At the HSE06 hybrid DFT level, the (100) surface of SrAg2Bi2 (P4/nmm) (9.5 Å film) (remark: doubtful: it includes the strain energy of another functional's geometry) shows a surface energy of 0.55 J m⁻².
According to PET-OMAD-S+D3(BJ) (machine-learned potential), La$_4$P$_4$SeS$_3$ (Pmn2$_1$, no. 31) has a compression modulus of 57 GPa.